DFT (PBEsol) predicts that tetragonal ordered W0.75Mo0.25O3 [#99] has a formation energy of -2.15 eV per atom. DFT (PBEsol) predicts that CoTe [P63/mmc] (remark: doubtful: it includes the strain energy of another functional's geometry) has a formation energy of -0.10 eV per atom. In experiments on CoTe (P63/mmc), the formation enthalpy is -38 kJ/mol (298 K). PBE+U predicts that K3Gd3AlAs4 [P63mc] has a formation energy of -0.67 eV per atom. DFT (PBEsol) gives monoclinic GaLuO3 [#12] a formation energy of -2.75 eV per atom. DFT (LDA) predicts that hexagonal Co6ZrSi2Ge4 [#187] has a formation energy of -0.55 eV per atom. DFT (PBEsol) predicts that MgCo2O4 [Pmmn] (remark: doubtful: it includes the strain energy of another functional's geometry) has a formation energy of -1.52 eV per atom. DFT (r2SCAN) gives CuCo2BiO4 [C2/m] a formation energy of -1.00 eV per atom. DFT (PBEsol) predicts that BaCaSn2O6 [P4/mmm] (remark: doubtful: it includes the strain energy of another functional's geometry) has a formation energy of -2.19 eV per atom. r2SCAN+rVV10 gives Bi5Sb3Se12 [Pm] (remark: doubtful: it includes the strain energy of another functional's geometry) a formation energy of -0.37 eV per atom. DFT (LDA) predicts that monoclinic AlGa2In3Sb6 [#8] has a formation energy of -0.12 eV per atom. DFT (PBEsol) predicts that double perovskite NiSr2TeO6 [#12] has a formation energy of -1.93 eV per atom. PBE+SOC predicts that orthorhombic ReTa [#65] has a formation energy of -0.19 eV per atom. DFT (LDA) gives YAl4N5 [I4/mmm] (remark: doubtful: it includes the strain energy of another functional's geometry) a formation energy of -1.47 eV per atom. DFT (r2SCAN) predicts that Y2ZnP2Br2 [R3m] has a formation energy of -1.36 eV per atom. PET-MAD-S 1.6 (machine-learned potential) predicts that tetragonal Al4LuYC4 [#83] has a formation energy of 0.08 eV per atom. MACE-MPA-0 (machine-learned potential) gives monoclinic In2Ni3Au2 [#8] a formation energy of -0.03 eV per atom. DFT (PBE) gives Y2AlCoO6 [P-6m2] (remark: not the ground state; doubtful: it includes the strain energy of another functional's geometry) a formation energy of -2.71 eV per atom. SCAN gives AuGaAl [F-43m] (remark: doubtful: it includes the strain energy of another functional's geometry) a formation energy of -0.55 eV per atom. PBE+D3 predicts that cubic barium fluoride has a formation energy of -3.92 eV per atom. Experimentally, it has a formation enthalpy of -1207.1 kJ/mol (298 K). DFT (PBEsol) gives orthorhombic zirconium orthosilicate [#44] a formation energy of -3.05 eV per atom. When ZrSiO4 (phase not stated) is measured, the formation enthalpy is -2033 kJ/mol (298 K). SCAN predicts that rhombohedral VTaCN [#160] (remark: doubtful: it includes the strain energy of another functional's geometry) has a formation energy of -0.85 eV per atom. DFT (PBEsol) predicts that tetragonal Al2LuLaO6 [#121] has a formation energy of -3.34 eV per atom. rVV10 gives SiGe2N4 [P21/m] (remark: doubtful: it includes the strain energy of another functional's geometry) a formation energy of -0.40 eV per atom. DFT (PBE) gives TmTbNi8Cd2 [R3m] a formation energy of -0.36 eV per atom. PBE+U gives tetragonal Tl2MnSr2O6 [#139] a formation energy of -2.03 eV per atom. DFT (PBE) gives ZnSiN2 [P3m1] (remark: doubtful: it includes the strain energy of another functional's geometry) a formation energy of -0.46 eV per atom. DFT (r2SCAN) predicts that monoclinic SnSi4CGe4 [#8] has a formation energy of 0.20 eV per atom. optB88-vdW predicts that orthorhombic NbHf2Y [#25] (remark: doubtful: it includes the strain energy of another functional's geometry) has a formation energy of 0.20 eV per atom. DFT (PBEsol) predicts that Fe5Pt3Ni2 [P4/mmm] has a formation energy of -0.11 eV per atom. MACE-MPA-0 (machine-learned potential) gives TaC [P63/mmc] (started as NiAs type) a formation energy of -0.35 eV per atom. When TaC (cubic, Fm-3m) is measured, the formation enthalpy is -143.1 kJ/mol (298 K). rev-vdW-DF2 gives orthorhombic BaTeSe [#69] (remark: doubtful: it includes the strain energy of another functional's geometry) a formation energy of -1.29 eV per atom. DFT (LDA) predicts that Cs2FeS2 [Ibam] has a formation energy of -0.94 eV per atom.